DFT results

r2SCAN+U predicts that Sr3FeRhO6 in R-3c (at 600 K) has a lattice thermal conductivity of 3.0 W/(m K), an isotopically pure lattice thermal conductivity of 3.0 W/(m K), a lattice thermal conductivity in 100 nm grains of 2.6 W/(m K), a lattice thermal diffusivity of 1.0 mm²/s, an isochoric heat capacity of 2.96 MJ/(m³ K) and a heat capacity weighted anharmonic linewidth percent of frequency of 4.8. r²SCAN predicts that TaMnCoAl in F-43m (at 600 K) has a lattice thermal conductivity of 13 W/(m K), an isotopically pure lattice thermal conductivity of 13 W/(m K), a lattice thermal conductivity in 100 nm grains of 7.2 W/(m K), a lattice thermal diffusivity of 4.0 mm²/s, an isochoric heat capacity of 3.13 MJ/(m³ K) and a heat capacity weighted anharmonic linewidth percent of frequency of 0.95. r²SCAN gives InGa3O6 in Cm (at 300 K) a lattice thermal conductivity (a) of 3.5 W/(m K), a lattice thermal conductivity (b) of 5.9 W/(m K) and a lattice thermal conductivity (c) of 2.3 W/(m K). r2SCAN+U gives NiPtO4 in Cmmm (at 600 K) a lattice thermal conductivity of 21 W/(m K), an isotopically pure lattice thermal conductivity of 21 W/(m K), a lattice thermal conductivity in 100 nm grains of 14 W/(m K), a lattice thermal diffusivity of 5.8 mm²/s, an isochoric heat capacity of 3.62 MJ/(m³ K) and a heat capacity weighted anharmonic linewidth percent of frequency of 1.4.